Task: estimate the optB88-vdW//rev-vdW-DF2 result for the surface reaction HCOOH(ads) + Br(ads) → HCOO(ads) + HBr(ads) on Mo(321) (remark: the same calculation in rev-vdW-DF2 missed its lab check).
Answer: activation energy relative to the separately adsorbed reactants 1.40 eV

Task: estimate the optB88-vdW//rev-vdW-DF2 result for the reaction Ru(chd)* + O* → Ru(cyclo[CH2CHCHCHCHCH])* + OH* on Ru(10-15) (chd: 1,3-cyclohexadiene) (remark: the same calculation in rev-vdW-DF2 missed its lab check; the barrier may be far too high, as the path may not begin at the reactant's lowest pose).
Answer: activation energy relative to the separately adsorbed reactants 1.39 eV